Calculated properties

r2SCAN predicts that lanthanum iridium indium germanide (LaIr4In2Ge4) in I-42m has an average imaginary part of the interband relative permittivity (800–2500 nm) of 6.1.

r2SCAN gives ScRhPtCu intermetallic in Pmmm an average imaginary part of the interband relative permittivity (800–2500 nm) of 24.

r2SCAN gives NiRh4Ir5 intermetallic in P4/mmm an average imaginary part of the interband relative permittivity (800–2500 nm) of 69.

r2SCAN predicts that PrCu2Sn2 intermetallic in P4/nmm has an average imaginary part of the interband relative permittivity (800–2500 nm) of 26.

r2SCAN predicts that YIr2Ge2 in I4/mmm has an average imaginary part of the interband relative permittivity (800–2500 nm) of 23.

r²SCAN+rVV10 predicts that Sr2CaIn2Bi4 intermetallic in C2/m has an average imaginary part of the interband relative permittivity (800–2500 nm) of 9.8.

r2SCAN gives Ti3GaC in Cmcm an average imaginary part of the interband relative permittivity (800–2500 nm) of 18.

r2SCAN gives Cr2NiRu in I4/mmm an average imaginary part of the interband relative permittivity (800–2500 nm) of 61.